Computed values

| Formula | Case | Functional | Remark | Effective U of the defect [eV] |
|---|---|---|---|---|
| self-trapped holes (peroxide, charge state +2) in amorphous Ga-Zn-O (Ga:Zn = 2:1) | on atoms within a few Å of an O site at the VBM, initially bonded to Ga (1.85 Å), Zn (1.91 Å) and Zn (1.94 Å) | DFT (r2SCAN) | a learned potential made the glass; not checked against measurements, and a related check on crystals missed; a single hole may be bound too weakly; one site in one model; the holes would rather be in the valence band | 0.40 |
| defect of charge +2 consisting of holes self-trapped as a peroxide in a loosely packed amorphous InGaZnO4 network of density 5.53 g/cm³ | on atoms within a few Å of an O site at the VBM, initially bonded to Ga (1.84 Å), Zn (1.87 Å) and Zn (1.91 Å) | HISS | a learned potential made the glass; not checked against measurements, and a related check on crystals missed; a single hole may be bound too weakly; one site in one model | -0.42 |